Calculated properties

GGA-PBEsol gives Cd4SSe2Te [P-4m2] a lowest optical-branch frequency at the BZ center (negative for an imaginary mode) of 27.91 cm-1.

r2SCAN+D3(BJ) predicts that TaWS2Se2 [R3m] has a volume of 19.8 Å3/atom.

HSE06 hybrid DFT predicts that Cs2LiRhF6 [#225] has an enthalpy of formation of -2.54 eV/atom.

GFN1-xTB (tight binding) gives Pb4HgSe5 [#139] an elastic stiffness c44 of 14.01 GPa and a ν (Hill average) of 0.299.

MACE-MPA-0 (machine-learned potential) predicts that Ru2Ta2C3 [#12] (remark: without LO-TO splitting) has an ω_max(Γ) of 604 cm-1.

GGA-PBEsol gives Ti8Cd [#139] an enthalpy of formation of 0.01 eV/atom.

GGA-PBEsol predicts that BaInVF6 [#156] (spins 120° spiral) has a magnetic moment of 0.00 μB per atom.

HSE06 hybrid DFT gives InAl3As4 [Cmmm] (remark: doubtful: it includes the strain energy of another functional's geometry) a relative energy E_rel (reference: I4/mmm ordering) of -12.86 meV/atom.

r2SCAN meta-GGA gives Rb2GeSb2 [#72] a volume of 40.6 Å3/atom.

DFT-LDA predicts that Mn2SeTe [P3m1] (remark: not the ground state) has a density of states N(E) averaged over approximately EF ± 0.2 eV of 0.552 states/eV per atom, a ⟨vF⟩ of 1.458 10⁵ m/s, a spin polarisation of the electronic states near the Fermi level of -66.41 %, a G_Hill of 12.14 GPa, a polycrystalline Young's modulus (Hill) of 33.53 GPa and an elastic stiffness c11 of 62.13 GPa.

GGA-PBEsol predicts that Ga2Al4AsBi5 [P3m1] (+2% biaxial strain in the (11-20) plane, other dimensions held) has a mean distance to the closest neighbouring atom of 2.699 angstrom, a smallest first-neighbour distance of arsenic of 2.505 angstrom and a longest center-to-vertex distance in the As coordination polyhedron of 2.681 angstrom.

HSE06 hybrid DFT predicts that MgLa2SiO6 [#148] has a volume of 11.0 Å3/atom.

HISS gives Rb2FeSe2 [#72] (remark: doubtful: it relaxed to a cell whose proportions differ from the given one's by over 8%) a conduction-band effective mass of 0.32 m₀.

HSE06 hybrid DFT predicts that ordered PbS0.5Te0.5 [#8] has a calculated energy gap of 1.15 eV.

r2SCAN meta-GGA predicts that CuIn2Bi [#160] (+2.4% biaxial strain in the (0001) plane) has a unit cell dimension a of 4.490 angstrom, a cell parameter along the c axis of 17.34 angstrom, a crystal density of 8.262 g/cm3, a mean distance to the closest neighbouring atom of 2.764 angstrom, a smallest first-neighbour distance of bismuth of 2.751 angstrom and a longest center-to-vertex distance in the Bi coordination polyhedron of 3.232 angstrom.

PET-MAD-S 1.6 (machine-learned potential) predicts that Pb2Hg2SnSe5 [R3m] has a lowest optical-branch frequency at the BZ center (negative for an imaginary mode) of -45.75 cm-1.